Computed values

Task: estimate the PBE+D3(BJ) result for tantalum tungsten molybdenum selenide (TaWMo<sub>2</sub>Se<sub>8</sub>) (No. 156).
Answer: cell length a 3.317 Å, unit-cell parameter c 25.39 Å, density 8.158 g/cm^3, mean distance to the closest neighbouring atom 2.547 Å, shortest Mo–X distance (X in the first shell) 2.535 Å and largest Mo–ligand distance in the first coordination shell 2.535 Å

Task: estimate the r2SCAN+rVV10 result for gold gallium telluride (AuGaTe<sub>2</sub>) (No. 164) (lattice parameters set to AuAlTe<sub>2</sub> values).
Answer: DOS near E<sub>F</sub> (about ±0.2 eV) 0.411 states/eV per atom and Fermi-surface average of v<sub>F</sub> 7.625 10⁵ m/s

Q: What does rVV10 give for ZrPtS4 (C2/m) (-1.6% uniaxial strain along [001])?
A: The cell length a is 12.72 Å, the b lattice parameter is 3.663 Å, the unit-cell parameter c is 5.933 Å, the density is 5.390 g/cm^3, the mean distance to the closest neighbouring atom is 2.486 Å and the shortest Zr–X distance (X in the first shell) is 2.574 Å.

Q: What does PBE+D3(BJ) give for ordered In<sub>0.5</sub>Ga<sub>0.5</sub>S (No. 160)?
A: The lowest Γ-point phonon frequency excluding acoustic modes (imaginary reported as negative) is 56.50 cm-1.

Q: What does rVV10 give for ordered Sn<sub>0.5</sub>Ge<sub>0.5</sub>Se (No. 99)?
A: The formation energy per atom is -0.2 eV/atom.

Task: estimate the rev-vdW-DF2 result for silicon ditelluride (No. 122).
Answer: computed minimum direct band gap 1.309 eV

Task: estimate the MACE-MPA-0 (machine-learned potential) result for tantalum tetraiodide (No. 124).
Answer: V/N 45 Å³/atom

Task: estimate the LDA result for a two-dimensional (2D) nanosheet of ordered W<sub>0.5</sub>Mo<sub>0.5</sub>O<sub>2</sub>.
Answer: electron affinity 5.7 eV

Task: estimate the GFN1-xTB (tight binding) result for hexagonal diamond tin.
Answer: lowest Γ-point phonon frequency excluding acoustic modes (imaginary reported as negative) 22.13 cm-1

Task: estimate the GFN1-xTB (tight binding) result for ordered Ga<sub>0.5</sub>Al<sub>0.5</sub>P (No. 156) (at 0.5 gigapascals) (remark: without LO-TO splitting).
Answer: ω<sub>max</sub>(Γ) 375 cm-1

Q: What does r²SCAN give for Ag<sub>2</sub>Co<sub>3</sub> intermetallic (No. 166)?
A: The DOS near E<sub>F</sub> (about ±0.2 eV) is 0.655 states/eV per atom, the spin polarization near E<sub>F</sub> is -63.65 % and the largest local magnetic moment (spin contribution) is 1.946 μB.

Task: estimate the HSE06@PBE result for cubic perovskite rubidium germanium iodide (at 0.5 gigapascals).
Answer: computed bandgap energy 1.0 eV